HSE06 on r²SCAN geometries run on amorphous In-Ga-Zn-O (In:Ga:Zn = 2:2:1), O atom (bonded to 3 In and 1 Zn at 2.02 to 2.28 Å), defect-free, melt-quenched sample 7 (remark: such values missed their lab check; a learned potential made the glass) finished: ¹⁷O quadrupolar coupling constant C_Q = -2.24 MHz
HSE06 on r²SCAN geometries run on indium zinc oxide (amorphous, 2 In per 1 Zn), O atom (bonded to 3 In; 3.59 Å from the defect) at interstitial H (charge +1; as a hydroxyl; nearest metals In at 2.6 Å, Zn at 2.6 Å, In at 2.7 Å, In at 3.1 Å and In at 3.2 Å) (remark: such values missed their lab check; a learned potential made the glass; includes a lasting rearrangement of the glass) finished: ¹⁷O quadrupolar coupling constant C_Q = 4.35 MHz
LAK on r²SCAN geometries run on amorphous InGaZnO4, O atom (bonded to 1 In, 1 Ga and 1 Zn; 3.52 Å from the defect) at interstitial H (charge -1; as a hydroxyl; nearest metals Zn at 2.6 Å, Zn at 2.7 Å, In at 2.7 Å, In at 2.9 Å and Zn at 3.4 Å) (remark: such values missed their lab check; a learned potential made the glass; it may ionize in a larger cell; metals trap two of the electrons, and in HSE06 such forms are almost never as stable as charge +1) finished: ¹⁷O quadrupolar coupling constant C_Q = 4.37 MHz
LAK on r²SCAN geometries run on amorphous In-Ga-Zn-O (In:Ga:Zn = 1:1:2), O atom (bonded to 2 Ga and 2 Zn; 3.09 Å from the defect) at an O vacancy holding one H (charge -1; as H on metal; the missing O was bonded to 1 In and 2 Zn; nearest metals Zn at 1.6 Å, Zn at 1.9 Å, In at 2.0 Å, Zn at 3.0 Å and Zn at 3.1 Å) (remark: such values missed their lab check; a learned potential made the glass; it may ionize in a larger cell; metals trap two of the electrons, and in HSE06 such forms are almost never as stable as charge +1) finished: ¹⁷O quadrupolar coupling constant C_Q = 2.67 MHz